CrIr2Ni9 [P4/mmm]
functional: DFT (r2SCAN)
ΔHf: 0.05 eV/atom

rhombohedral perovskite LAO
functional: DFT (PBEsol)
ΔHf: -3.42 eV/atom
experimental value: formation enthalpy = -3.7185 eV/atom (298 K)

Ti6Al2PN [C2/m]
functional: DFT (PBEsol)
ΔHf: -0.84 eV/atom

Ag7Si2 [P-3m1]
functional: hybrid DFT (HSE06)
remark: doubtful: it includes the strain energy of another functional's geometry
ΔHf: 0.20 eV/atom

ordered RuAsTe0.5Se0.5 [P-1]
functional: PET-OMat-S (machine-learned potential)
ΔHf: -0.40 eV/atom

Ag2Cr2TiSe6 [P-31m]
functional: DFT (PBEsol)
ΔHf: -0.51 eV/atom

YTiTa2O8 [P2]
functional: DFT (r2SCAN)
ΔHf: -3.35 eV/atom

Ti2Ag3 [Cmcm]
functional: DFT (LDA)
remark: doubtful: it includes the strain energy of another functional's geometry
ΔHf: 0.05 eV/atom

Mo4Pt5Pd [P4/mmm]
functional: DFT (PBEsol)
ΔHf: -0.29 eV/atom

ordered Hf0.5Zr0.5VCN [C2/m]
functional: SevenNet-0 (machine-learned potential)
ΔHf: -0.93 eV/atom

W6NiGa [Pm-3]
functional: DFT (r2SCAN)
ΔHf: 0.11 eV/atom

Ga6AsSb5 [C222]
functional: r²SCAN-L
remark: doubtful: it includes the strain energy of another functional's geometry
ΔHf: -0.24 eV/atom

niobium dioxide (NbO2) [Pbca]
functional: MACE-MPA-0 (machine-learned potential)
ΔHf: -2.56 eV/atom
experimental value: NbO2 (I41/a): formation enthalpy = -799.3 kJ/mol (298 K)

Ti4AlCN2 [P-6m2]
functional: DFT (PBEsol)
ΔHf: -1.32 eV/atom

SiZr2N [Immm]
functional: DFT (r2SCAN)
ΔHf: -0.63 eV/atom

NbMoAuAl5 [Pmm2]
functional: AM05
remark: doubtful: it includes the strain energy of another functional's geometry
ΔHf: -0.36 eV/atom